Computed values

Q: What does PBEsol on r2SCAN geometries give for amorphous Ru80P20 with one Ru atom replaced by Pd (sample mean, one value per site) (remark: the same calculation in r2SCAN missed its lab check; a learned potential made the glass; sites were chosen for an easy hop of the host's atom)?
A: The excess activation energy of vacancy-mediated hopping over Ru's own (hop barrier difference less vacancy binding) is -0.46 eV.

Q: What does r2SCAN meta-GGA give for amorphous Ru80P20 with one Ru atom replaced by Hf (sample mean, one value per site) (remark: this method missed its lab check; a learned potential made the glass; other atoms move most in some hops; some hops end in hardly any well; sites were chosen for an easy hop of the host's atom)?
A: The excess activation energy of vacancy-mediated hopping over Ru's own (hop barrier difference less vacancy binding) is -0.86 eV.

Q: What does PBEsol on r2SCAN geometries give for Pt on Ru's site in amorphous Ru50Ta50 (mean over sites) (remark: the same calculation in r2SCAN missed its lab check; a learned potential made the glass; only 2 sites gave a value; sites were chosen for an easy hop of the host's atom)?
A: The excess activation energy of vacancy-mediated hopping over Ru's own (hop barrier difference less vacancy binding) is -0.05 eV.

Task: estimate the PBEsol on r2SCAN geometries result for amorphous Ru50Ta50 with one Ru atom replaced by Hf (sample mean, one value per site) (remark: the same calculation in r2SCAN missed its lab check; a learned potential made the glass; only 1 site gave a value; sites were chosen for an easy hop of the host's atom).
Answer: excess activation energy of vacancy-mediated hopping over Ru's own (hop barrier difference less vacancy binding) -0.93 eV

Task: estimate the r2SCAN meta-GGA result for Li on Ru's site in amorphous Ru80P20 (mean over sites) (remark: this method missed its lab check; a learned potential made the glass; only 2 sites gave a value; sites were chosen for an easy hop of the host's atom).
Answer: excess activation energy of vacancy-mediated hopping over Ru's own (hop barrier difference less vacancy binding) -0.84 eV

Q: What does r2SCAN meta-GGA give for amorphous Ru70Ta30 with one Ru atom replaced by Mg (sample mean, one value per site) (remark: this method missed its lab check; a learned potential made the glass; only 1 site gave a value; sites were chosen for an easy hop of the host's atom)?
A: The excess activation energy of vacancy-mediated hopping over Ru's own (hop barrier difference less vacancy binding) is -0.89 eV.